Calculated properties

At the RPBE level, Ni substituting for Al at the coincidence interface of NiAl(110) with Ta-terminated WC-type TaN(0001) (interface supercell with 13:20 surface cells, twist 16.1°, TaN strain components 1.5% and -0.6%, 1 antisite atom per 1.51 nm²) (remark: the same calculation in r2SCAN missed its lab check; an idealized interface, with no sites tried inside the TaN; the conductor would break within itself first) shows a Rice–Wang ΔW_sep per antisite atom, antisite on the NiAl fracture surface (negative = embrittling) of 0.84 eV. At the RPBE level, W substituting for Si at the (114)[1-10] symmetric tilt grain boundary in C11b WSi2 (one antisite atom per 0.82 nm²) (remark: not checked against measurements; the fracture surfaces are metastable) shows a Rice-Wang change in reversible work of separation per antisite atom (negative if embrittling), with no redistribution of the antisite atom after cleavage of 0.86 eV. According to GGA-PBEsol, Al substituting for Ni at the coincidence interface of NiAl(110) with O-terminated α-quartz SiO2(0001) (one antisite atom per 1.74 nm², matched at 15:8 surface cells, rotated by 30°, SiO2 strained by 2.9% and 0.8%) (remark: the same calculation in r2SCAN missed its lab check; an idealized interface, with no sites tried inside the SiO2; the partner has distorted; the conductor would break within itself first; the fracture surfaces are metastable; the bare oxygen-rich face may have a lower form) has a Rice–Wang ΔW_sep per antisite atom, antisite on the NiAl fracture surface (negative = embrittling) of -0.47 eV. According to rev-vdW-DF2, Al substituting for Sc at the coincidence interface of Al3Sc(111) with two sheets of graphene (one antisite defect per 0.87 nm², 3:16 surface-cell match, 30° rotation, graphene strains of 1.8% and 1.8%) (remark: the same calculation in r2SCAN missed its lab check; an idealized interface, with no sites tried inside the graphene) has a Rice-Wang change in the work of separation per antisite atom (negative if embrittling) (antisite atom on the graphene fracture surface) of 2.83 eV. According to r²SCAN, Si substituting for W at the coincidence interface of tetragonal WSi2(110) with Ti-terminated TiN(111) (one antisite atom per 0.71 nm², matched at 4:9 surface cells, rotated by 0.2°, TiN strained by 1.2% and 0.4%) (remark: this method missed its lab check; an idealized interface, with no sites tried inside the TiN; the conductor would break within itself first) has a Rice–Wang ΔW_sep per antisite atom, antisite on the TiN fracture surface (negative = embrittling) of -0.63 eV and a ΔW_sep/A, antisite atom on the TiN fracture surface of -0.14 J m⁻². At the r²SCAN level, Co substituting for Si at the coincidence interface of Si-terminated CoSi2(111) with Ru(0001) (one antisite atom per 0.86 nm², matched at 7:13 surface cells, rotated by 5.2°, Ru strained by 2% and 2%) (remark: this method missed its lab check; an idealized interface, with no sites tried inside the Ru; the conductor would break within itself first) shows a Rice–Wang ΔW_sep per antisite atom, antisite on the CoSi₂ fracture surface (negative = embrittling) of -0.78 eV and a ΔW_sep/A, antisite atom on the CoSi₂ fracture surface of -0.15 J m⁻². At the r²SCAN level, Co replacing Si at the coincidence-lattice interface between Ti(0001) and Si-terminated CoSi₂(111) (antisite density one per 0.86 nm², 7:12 coincidence cell, 10.9° rotation, Ti strained by -2.2% and -2.2%) (remark: this method missed its lab check; an idealized interface, with no sites tried inside the Ti; the partner has distorted; the host has moments that may be an artifact; the interface was relaxed in a higher electronic state; the conductor would break within itself first) shows a Rice–Wang ΔW_sep per antisite atom, antisite on the CoSi₂ fracture surface (negative = embrittling) of -0.66 eV and a ΔW_sep/A, antisite atom on the CoSi₂ fracture surface of -0.12 J m⁻². According to RPBE, Si substituting for Co at the Σ9 (221)[1-10] symmetric tilt grain boundary in fluorite CoSi2 (antisite coverage of 1 atom per 1.27 nm²) (remark: not checked against measurements) has an antisite-induced change in the ideal work of separation, per antisite atom, in the Rice-Wang model (negative if cohesion is weakened), antisite atom at the lowest-energy site on either fracture surface of -1.08 eV. At the RPBE level, Mo in place of Si at the MoSi₂(110) (tetragonal) / TiN(111) (N-terminated) coincidence interface (interface supercell with 4:9 surface cells, twist 0.1°, TiN strain components 0.9% and 0.6%, 1 antisite atom per 0.71 nm²) (remark: the same calculation in r2SCAN missed its lab check; an idealized interface, with no sites tried inside the TiN; the fracture surfaces are metastable) shows a Rice–Wang ΔW_sep per antisite atom, antisite on the MoSi₂ fracture surface (negative = embrittling) of -0.21 eV. According to RPBE, Ni substituting for Si at the Σ11 (113)[1-10] symmetric tilt grain boundary in fluorite NiSi2 (one antisite atom per 0.72 nm²) (remark: not checked against measurements) has an antisite-induced change in the ideal work of separation, per antisite atom, in the Rice-Wang model (negative if cohesion is weakened), antisite atom at the lowest-energy site on either fracture surface of 0.50 eV. At the RPBE level, Ti substituting for Si at the coincidence interface of C54 TiSi2(001) with Ru(0001) (one antisite atom per 0.79 nm², matched at 1:3 surface cells, rotated by 29.9°, Ru strained by 2% and 1.4%, with a the shortest axis and c the longest) (remark: the same calculation in r2SCAN missed its lab check; an idealized interface, with no sites tried inside the Ru; the conductor would break within itself first) shows a Rice–Wang work-of-separation change per antisite atom with the antisite on the Ru fracture surface, negative if embrittling of -0.14 eV. At the r²SCAN level, Si substituting for Ti at the coincidence interface of C54 TiSi2(001) with Ti-terminated TiN(111) (one antisite defect in every 1.38 nm², 7:19 surface cells coincident, 4.2° twist, TiN lattice strained by -3.1% and -3.6%, axes ordered from a (shortest) to c (longest)) (remark: this method missed its lab check; an idealized interface, with no sites tried inside the TiN; the host has moments that may be an artifact; the interface was relaxed in a higher electronic state; the conductor would break within itself first) shows a Rice–Wang ΔW_sep per antisite atom, antisite on the TiSi₂ fracture surface (negative = embrittling) of -0.69 eV and a ΔW_sep/A, antisite atom on the TiSi₂ fracture surface of -0.08 J m⁻².